First-principles data

SrCaPrSbO6 (P-1, no. 2), (110) surface
functional: DFT-r2SCAN
surface energy: 1.15 J/m²

BiCu3Mg2O6 (R-3c, no. 167), (11-20) surface
functional: DFT-r2SCAN
surface energy: 0.79 J/m²

ScFe3Si2 (P6/mmm, no. 191), (21-31) surface
functional: DFT-r2SCAN
surface energy: 2.17 J/m²

Sr4BiNTe (I4mm, no. 107), (110) surface
functional: r²SCAN+rVV10
surface energy: 0.71 J/m²

CuBe2GaTe4 (I-42m), (102) surface
functional: DFT-r2SCAN
surface energy: 0.41 J/m²

CsGaO2 (Fd-3m, no. 227), (331) surface
functional: DFT-r2SCAN
remark: perhaps lowered by a distortion
surface energy: 0.79 J/m²

ZnGaPS (R3m, no. 160), (01-15) surface
functional: r²SCAN+rVV10
remark: may be polar
surface energy: 1.15 J/m²

SrFe4Sb12 (Im-3), (110) surface
functional: DFT-r2SCAN
surface energy: 0.77 J/m²